Formula  Space group  observed  Functional  Result
chalcopyrite AgAlS2  I-42d  band gap 3.13 eV (chalcopyrite)  r2SCAN  theoretical smallest valence-to-conduction band gap at the same k-point 2.521 eV
PdSrP  I4₁md, #109  -  SG4  frequency of the lowest Γ-point optical mode (negative values denote imaginary frequencies) 104.6 cm⁻¹